Calculated properties

Compound & Symmetry & Case & experiment & Functional & Remark & Ionisation energy [eV] \\
\hline
TeSe & No. 5 & (100) surface, 16.7 Å film & - & MS2 & - & 5.21 \\
tin dioxide & No. 154 & (0001) surface, 6.3 Å film & SnO2 (P42/mnm): ionisation energy = 8.6 eV & SCAN & - & 8.18 \\
CdAs & No. 61 & (010) surface, 7.8 Å film & - & DFT (PBEsol) & - & 4.63 \\
ordered Sb₂S₁.₅Te₁.₅ & No. 8 & 2D sheet, 2 layers & - & PBE+D3(BJ) & doubtful & 5.65 \\
In2SeS & R3m & sheet, 2 layers & - & PBE+D3(BJ) & doubtful & 5.69 \\
aluminum nitride & - & (112̄0) surface, 6.3 Å film & AlN (P63mc): ionisation energy = 9.5 eV (air-exposed epitaxial film, unchanged after sputter and anneal, synchrotron ARUPS) & DFT (PBEsol) & - & 5.89 \\
InAl₂Sb₃ & No. 44 & (100) surface, 6.7 Å film & - & PBEsol+D3(BJ) & - & 4.76 \\
2H-tungsten ditelluride & - & 2D sheet, 1 layer & - & DFT (PBEsol) & - & 4.70 \\
molybdenum disulfide & - & 2D sheet & - & DFT (PBE) & - & 5.91 \\
Pb₃CdS₄ & No. 166 & (112̄0) surface, 10.2 Å film & - & hybrid DFT (HSE06) & - & 5.02 \\
α-tin monoxide & - & 2D sheet, 2 layers & SnO (P4/nmm): ionisation energy = 4.65 eV (film, p-type, measured in air, photoelectron spectroscopy in air) & DFT (r2SCAN) & - & 4.70 \\
ordered ZnS₀.₅Se₀.₅ & No. 156 & (112̄0) surface, 7.9 Å film & - & HSE06+D3(BJ)-ATM & - & 6.64 \\
orthorhombic tridymite (SiO2) & C2221 & (110) surface, 4.4 Å film & SiO2 (amorphous): ionisation energy = 9.4 eV & DFT (PBE) & - & 8.47 \\
scheelite calcium tungstate & - & (001) surface, 5.8 Å film & - & DFT (PBE) & - & 7.55 \\
HfTiO4 & P-421m & (100) surface, 9.5 Å film & - & hybrid DFT (HSE06) & - & 8.62 \\
arsenic & No. 64 & 2D sheet, 1 layer & - & PBE+D3 & - & 4.46 \\